- Fe2MnGe in Fm-3m: r²SCAN interband ε_2 at 3 eV 14, interband ε_2 at 5 eV 9.6
- CaZnIn2 in Cmcm, orthorhombic: r²SCAN interband ε_2 at 0.5 eV 29, interband ε_2 at 0.75 eV 35, interband ε_2 at 1 eV 39, interband ε_2 at 1.25 eV 32, interband ε_2 at 1.5 eV 32, interband ε_2 at 2 eV 33
- Y2Au2Bi in P4/mbm, tetragonal: r2SCAN+rVV10 interband ε_2 at 3 eV 13, interband ε_2 at 5 eV 5.8
- Ni2Si in P-62m, hexagonal: r²SCAN interband ε_2 at 3 eV 9.2, interband ε_2 at 5 eV 8.9
- SmPdAs in P63mc: r²SCAN interband ε_2 at 0.5 eV 12, interband ε_2 at 0.75 eV 3.0, interband ε_2 at 1 eV 2.0, interband ε_2 at 1.25 eV 3.6, interband ε_2 at 1.5 eV 29, interband ε_2 at 2 eV 21
- ThTiPt4Al2 in R-3m, rhombohedral: r²SCAN interband ε_2 at 3 eV 12, interband ε_2 at 5 eV 12
- La2Ir3AuGe4 in P-4m2, tetragonal: r²SCAN interband ε_2 at 0.5 eV 70, interband ε_2 at 0.75 eV 57, interband ε_2 at 1 eV 38, interband ε_2 at 1.25 eV 29, interband ε_2 at 1.5 eV 18, interband ε_2 at 2 eV 11
- TaVMo2 in Pmma, orthorhombic: r²SCAN interband ε_2 at 3 eV 21, interband ε_2 at 5 eV 17
- A15 Ta3Ge: r²SCAN interband ε_2 at 0.5 eV 69, interband ε_2 at 0.75 eV 44, interband ε_2 at 1 eV 28, interband ε_2 at 1.25 eV 23, interband ε_2 at 1.5 eV 32, interband ε_2 at 2 eV 29
- MgIr4Sn6 in I-42m, tetragonal: r²SCAN interband ε_2 at 3 eV 19, interband ε_2 at 5 eV 12
- Sc3Ni4Al2 in C2/m: r²SCAN interband ε_2 at 0.5 eV 82, interband ε_2 at 0.75 eV 38, interband ε_2 at 1 eV 27, interband ε_2 at 1.25 eV 21, interband ε_2 at 1.5 eV 19, interband ε_2 at 2 eV 18
- SrSiH in R-3m, rhombohedral: r²SCAN interband ε_2 at 0.5 eV 0.36, interband ε_2 at 0.75 eV 0.95, interband ε_2 at 1 eV 0.64, interband ε_2 at 1.25 eV 5.0, interband ε_2 at 1.5 eV 7.0, interband ε_2 at 2 eV 6.5
- Sc2MgRh3 in P-3m1: r²SCAN interband ε_2 at 3 eV 7.8, interband ε_2 at 5 eV 13
- CaLaPd8B2 in P6/mmm, hexagonal: r²SCAN interband ε_2 at 0.5 eV 80, interband ε_2 at 0.75 eV 44, interband ε_2 at 1 eV 27, interband ε_2 at 1.25 eV 21, interband ε_2 at 1.5 eV 20, interband ε_2 at 2 eV 16
- Ta4AlP in P4/mcc, tetragonal: r²SCAN interband ε_2 at 0.5 eV 79, interband ε_2 at 0.75 eV 47, interband ε_2 at 1 eV 33, interband ε_2 at 1.25 eV 27, interband ε_2 at 1.5 eV 27, interband ε_2 at 2 eV 26
- HfNbSi in P4/nmm, tetragonal: r²SCAN interband ε_2 at 3 eV 19, interband ε_2 at 5 eV 8.0